Simulation summary

- loss of one H atom from adsorbed MoH2 to the surface, forming MoH* and H*, on Si-terminated Mo5Si3(110): rev-vdW-DF2 (remark: this method missed its lab check) forward barrier Ea,fwd, referenced to the adsorbed reactant 0.05 eV
- baddeleyite-type HfO2, F_i-Sn_Hf pair, charge -1, atom: F with 3 Hf at 2.13 to 2.66 Å and 7 O at 2.26 to 2.71 Å, part of the defect: r2SCAN ΔSCF (remark: such values missed their lab check, which had only other elements) F 1s binding energy minus that of fluorine substituting for oxygen in charge state +1 -2.35 eV, initial-state contribution to the F 1s core-level shift relative to substitutional F on the O site in charge state +1 -2.15 eV, final-state component of the F 1s CLS (vs. F_O with q = +1) -0.20 eV
- amorphous InGaZnO4, O atom (bonded to 2 In, 1 Ga and 1 Zn; 2.64 Å from the defect) at an O vacancy holding one H (charge -1; as H on metal; the missing O was bonded to 3 In and 1 Zn; nearest metals Zn at 1.7 Å, In at 2.0 Å, In at 2.3 Å, In at 2.3 Å and Zn at 3.0 Å): LAK on r2SCAN geometries (remark: such values missed their lab check; a learned potential made the glass; it may ionize in a larger cell; metals trap two of the electrons, and in HSE06 such forms are almost never as stable as charge +1) C_Q(¹⁷O) 3.50 MHz
- SiF4 on Ge(100)-(2×1) with each dimer atom capped by a single H, intact molecule, surface coverage 0.78 nm^-2: r2SCAN+rVV10 adsorbate net charge from Bader analysis -0.05 e, vacuum level shift upon adsorption 0.05 eV
- BuNH2 adsorbed on amorphous Si2N2O with 1.7 NH2, 3.4 OH and 3.4 NH per nm², coverage 0.85 per nm², intact: r2SCAN+rVV10 (remark: not checked against measurements; one small patch, and a learned potential made the glass; the surface is metastable, as it has a lower form) adsorption energy (negative if bound) -0.98 eV
- ordered Hf0.5Zr0.5O2 (space group Pc, #7), Y_Hf center, alloy with ordered site occupancies, energetically preferred defect structure taken separately for each charge: DD-r2SCAN (remark: not checked against measurements) min eig(Pij), elastic dipole tensor, q = -1, EF − E_VBM = 0 (positive for expansion) 7.3 eV, intermediate principal value of the force dipole tensor (elastic dipole, positive for dilation of the crystal) in the -1 charge state, EF at the valence band top 10.6 eV, most positive principal value of the elastic dipole tensor for charge state -1, Fermi level pinned at the VBM (positive for an expansive defect) 14.0 eV
- Li2AgSn2 (space group I41/amd), r2SCAN structure: DFT-PBEsol mean Fermi velocity vF 8.43 ×10⁵ m/s
- CCHCH2CCCH2CH2CO(ads) on Ru(0001): optB88-vdW//rev-vdW-DF2 (remark: the same calculation in rev-vdW-DF2 missed its lab check) formation energy taking CH4(g), H2O(g) and H2(g) as reference states 6.58 eV